Computed values

| Compound | Symmetry | Method | Mean atomic volume [A^3/atom] |
|---|---|---|---|
| Fr3WH7 | #42 | r2SCAN meta-GGA | 20 |